NbSn [P2_13, #198] by r2SCAN → density of states at the Fermi level 0.41 per eV per atom
Ba5In2Sb6 [Pbam] by r2SCAN+rVV10 → K/μ 1.57, v_l 3.38 km/s, speed of sound (transverse waves) 1.98 km/s, Debye sound velocity v_D 2.20 km/s, T_D 195 K, minimum phonon thermal conductivity 0.36 W m⁻¹ K⁻¹
RaPuO4(OH)·H2O [P-1, #2] by r2SCAN+U → ΔE_hull 14 meV atom⁻¹, crystal density 6.35 g/cm³
Zr2Fe15Al2 [R-3m, #166] by r2SCAN → net magnetization 1.9 μB per atom
Co4ZnGe2 [R-3m] by r2SCAN → ρλ along the worst axis 14.2 ×10⁻¹⁶ Ω m²
NASICON-type NaSn2(PO4)3 [R-3, #148] by r2SCAN → phosphorus electric field gradient (V_zz) 0.58 ×10²¹ V/m², asymmetry parameter of the electric field gradient at P 0.23
Hf4CuSi3 [Pmm2, #25] by r2SCAN → color coordinate L* 75, a* 1, b* value 3, CIELAB chroma C* 3
Pd4Ag3Sn [I4/mmm, #139] by r2SCAN (remark: elastically unstable) → crystal density 11 g/cm³
Ca2Ir3ZnGa4 [P-4m2, #115] by r2SCAN → unscreened plasma energy of the conduction electrons 4.15 eV, smallest eigenvalue of the unscreened plasma frequency tensor 2.99 eV, lowest plasmon energy 14.43 eV, plasmonic figure of merit −ε′/ε″ at 633 nm 0.65, α_s (opaque sample) 34 %, VLT (10 nm film) 30 %
BaZn2Al3 [P6/mmm, #191] by r2SCAN → shear elastic modulus 39.6 GPa, modulus of elasticity 97.4 GPa, Poisson's ratio (μ) 0.23, crystal density 4.65 g/cm³, K 59.6 GPa, A^U 0.06
EuPu2H8 [Immm] by r2SCAN → net magnetization 1.5 μB per atom
Sr3Mn2O8 [R-3m, #166] by r2SCAN+U → net magnetization 0.0 μB per atom
TaV2Au2 [I4/mmm] by r2SCAN → optical reflectivity R at 450 nm 58 %, optical reflectivity R at 550 nm 57 %, optical reflectivity R at 633 nm 56 %, optical reflectivity R at 650 nm 56 %
Cu2CdI3Br [Cm, #8] by r2SCAN+rVV10 → bromine electric field gradient (V_zz) -18.4 ×10²¹ V/m², asymmetry parameter of the electric field gradient at Br 0.39, magnitude of the Br quadrupole coupling constant 137 MHz, highest-frequency Br NQR line 70.4 MHz
La3Ru2Ga9 [Immm, #71] by r2SCAN → reflectance dip wavelength 630 nm, reflectivity at the dip wavelength 51 %
NaTiSbO5 [C2/c, #15] by r2SCAN → magnitude of the Ti quadrupole coupling constant 19.3 MHz, highest-frequency Ti NQR line 3.73 MHz, antimony electric field gradient (V_zz) -4.90 ×10²¹ V/m², asymmetry parameter of the electric field gradient at Sb 0.25, magnitude of the Sb quadrupole coupling constant 64.4 MHz, highest-frequency Sb NQR line 19.1 MHz